First-principles data

formula  space group  system  theory  result
Sn4GeSi7  Cm  +1% uniaxial strain along [010]  r2SCAN  length of lattice vector a 17.98 Å; b 4.150 Å; lattice parameter c 8.285 Å; mass per unit volume 4.116 g/cc; average distance from each atom to its closest neighbor 2.462 Å; minimum first-shell distance around Si 2.369 Å
InS  -  sheet  PBE+SOC  computed E$_{g}$ 2.0 eV